Calculated properties

1. Ni<sub>2</sub>MgSb in P6<sub>3</sub>/mmc, #194, (11-20) facet, spin-unpolarized: r²SCAN specific surface energy 1.26 J/m²
2. MgSnF6 in Fm-3m: r²SCAN B<sub>0</sub> 82 GPa
3. TeSeO<sub>4</sub> in Cc, #9: r2SCAN+rVV10 formation energy per atom -0.96 eV/atom
4. Bi<sub>3</sub>Sr<sub>5</sub>O<sub>12</sub> in P-1, #2: r²SCAN B<sub>0</sub> 112 GPa
5. GaZn<sub>2</sub>Li in Fm-3m, #225: r²SCAN net magnetic moment μ 0.00 μB per atom
6. lithium metaplumbate in C2/c, #15: HSE calculated bandgap 2.29 eV
7. Ca<sub>2</sub>Ge<sub>7</sub>O<sub>16</sub> in P-4b2, #117, Cr<sub>Ca</sub>: the study of a defect in HSE06 (with r2SCAN's lattice and size correction) donor ionisation energy E<sub>C</sub> − E<sub>D</sub> calculated with HSE06 2.36 eV, deepest defect level from the nearest band edge (HSE06) 2.36 eV
8. V<sub>2</sub>Nb<sub>3</sub>Ge<sub>3</sub> in P6<sub>3</sub>/mcm, #193: r²SCAN calculated density 8.05 g/cm³, energy above the lowest-energy combination of other phases 25 meV per atom, E<sub>coh</sub> per atom 5.53 eV/atom, D(E<sub>F</sub>) 0.59 per eV per atom
9. LaGeS<sub>3</sub> in P2<sub>1</sub>/c, #14, start: r²SCAN: G₀W₀@r2SCAN difference between the direct and fundamental band gaps (G0W0 from r2SCAN) 0.42 eV
10. zinc arsenate in P2<sub>1</sub>/c, #14, (011) facet: r²SCAN valence band maximum below the vacuum level 7.82 eV
11. RhSrO<sub>3</sub> in I4/mcm, #140: r²SCAN largest atomic magnetic moment 0.53 μ_B, μ<sub>0M</sub> 0.20 T, modulus of the electron spin polarization P(E<sub>F</sub>) 94 %, energy advantage of parallel spin alignment over the best alternative arrangement 17 meV per magnetic atom
12. CuAsTe in Pnma, #62: HSE06 with spin-orbit coupling spin–orbit lowering of the HSE06 gap E<sub>g</sub> 0.00 eV
13. Zr<sub>2</sub>HfN in Cmc2<sub>1</sub>, #36, (021) facet: r2SCAN+rVV10 specific surface energy 2.41 J/m²
14. Hf2TiSi2 in P4/mbm: GGA-PBEsol B<sub>0</sub> 154 GPa
15. Nb8Mn in I4/mmm, (110) surface: r²SCAN r²SCAN ΔE<sub>ads</sub>(H) -1.06 eV, r²SCAN ΔE<sub>ads</sub>(O) -2.71 eV, difference in adsorption energies (H minus O) at the r²SCAN level 1.65 eV
16. InNi<sub>5</sub>La in P6<sub>3</sub>/mmc, #194: r²SCAN formation energy per atom -0.26 eV/atom
17. stannite-type CdCu<sub>2</sub>SiTe<sub>4</sub>: DD-r2SCANH with spin-orbit coupling calculated bandgap 1.05 eV
18. tetragonal yttrium dicarbide in I4/mmm, #139: GGA-PBEsol modulus of elasticity in shear 43 GPa, tensile modulus 116 GPa
19. V<sub>2</sub>TiO<sub>6</sub> in Cm, #8: r2SCAN+U calculated bandgap 1.10 eV
20. GaGe<sub>2</sub>Sb in I-42d, #122: the RPA on formation and cohesion (on r2SCAN's orbitals) RPA-calculated E<sub>form</sub> 0.01 eV/atom, cohesive energy in the random-phase approximation 3.28 eV/atom
21. AlCo<sub>2</sub>Si<sub>2</sub> in P-3m1, #164, Ar<sub>i</sub>: r²SCAN binding energy (BE) of one additional Ar atom -9.13 eV, partial atomic volume of a single added Ar atom 20.8 Å^3, change in total magnetic moment of the cell on adding one Ar atom 0.00 μ_B
22. Hf<sub>4</sub>CaSr<sub>23</sub>O<sub>32</sub> in Cmmm, #65, (110) facet: r²SCAN specific surface energy 0.66 J/m²
23. Ba7PbRu16O48 in P-31m: r²SCAN modulus of elasticity in shear 38 GPa, tensile modulus 101 GPa
24. CdHgMg<sub>2</sub>Se<sub>4</sub> in I-42m, #121, (001) facet: HSE06, as a correction to r2SCAN+rVV10 ionisation potential at the HSE06 level 6.30 eV, electron affinity (EA) from the HSE06 hybrid functional 4.32 eV
25. KTiIO6 in P312, (0001) surface: r²SCAN (remark: may be polar) specific surface energy 0.93 J/m²
26. Cr2Ga in I4/mmm: r²SCAN formation energy per atom -0.08 eV/atom
27. LTT CoLa<sub>2</sub>O<sub>4</sub>, (112) facet: r²SCAN specific surface energy 0.96 J/m²
28. MoCa<sub>3</sub>O<sub>6</sub> in R-3, #148, Sr<sub>Ca</sub>: the study of a defect in HSE06 (with r2SCAN's lattice and size correction) donor ionisation energy E<sub>C</sub> − E<sub>D</sub> calculated with HSE06 3.27 eV, deepest defect level from the nearest band edge (HSE06) 0.84 eV
29. V<sub>3</sub>Zr<sub>3</sub>C in Fd-3m, #227, compare: mixture: RPBE volume calculated with the RPBE functional 16.67 Å³ per atom, RPBE enthalpy of formation ΔH<sub>f</sub> at 0 K -0.202 eV/atom, maximum atomic moment m<sub>max</sub> at the RPBE level 0.00 μ_B
30. Zn<sub>4</sub>Cu<sub>7</sub>Ge in P1, #1: r²SCAN B<sub>0</sub> 136 GPa
31. (010)-oriented Ga4PtSm surface in Cmcm, no. 63: r²SCAN r²SCAN adsorption energy E<sub>ads</sub> of molecularly adsorbed CH<sub>4</sub> -0.16 eV
32. K2ZnSnSe4 in I-42m: HSE net magnetic moment μ 0.00 μB per atom